DFT results

Formula  Space group  System  Functional  Remark  Change in the rigid work of separation per Si atom (from the pure crystal's) [eV]  Peak traction (in rigid separation, estimated at r2SCAN's peak opening) [GPa]  Relative change in the peak traction (from the pure crystal's, estimated at r2SCAN's peak opening) [%]
cubic Mo  Im-3m, #229  cleavage along a (100) plane doped with Si at Mo sites, Si coverage 2.52 atoms nm⁻² or 1 per 4 primitive 1×1 cells, no net cell charge, cleavage through a 1.58 Å interlayer gap  RPBE on rescaled r2SCAN geometries  not checked against measurements; may be of another magnetic state  -1.42  35.8  -3.5